Calculated properties

Nb-Rh-Au compound NbRhAu in I4mm, #107, neutral vacancy on the Nb sublattice (V_Nb), 27 atoms per supercell, pure elements as reference | r²SCAN+SOC (remark: doubtful: it includes the strain energy of another functional's geometry) | defect formation energy: 2.32 eV
Fe4Pd4Ni in I4/mmm, (100) surface, 8.0 Å film | HSEsol | calculated band gap: 0.00 eV
NaPoSe2 in I4_1/amd, #141, (110) slab, d_slab = 8.4 Å | r²SCAN | mean distance to the nearest neighbour: 2.853 Å | distance between the film's outermost nuclei: 6.232 Å | shortest distance between two atoms: 2.806 Å
CrB-type TaB, Hf dopant on a Ta site (Hf_Ta), on 1 of 14 sublattice sites | r²SCAN+SOC (remark: doubtful: it includes the strain energy of another functional's geometry) | substitution energy: 0.05 eV